Calculated properties

amorphous InGaZnO4 (cooled at 3 K/ps), O atom (neighbours Ga at 2.01 Å (which has 5 O), In at 2.06 Å (5 O), Zn at 2.10 Å (4 O), In at 2.19 Å (6 O); 3.85 Å from the defect) at interstitial H (charge -1; as H on metal; nearest metals In at 1.8 Å, Ga at 2.1 Å, Ga at 2.6 Å, Ga at 2.8 Å and Ga at 2.8 Å) / LAK on r²SCAN geometries (remark: such values missed their lab check; a learned potential made the glass; usually not the lowest form at this charge; includes a lasting rearrangement of the glass) / nuclear quadrupole coupling constant C_Q of ¹⁷O: 2.92 MHz / ηQ: 0.52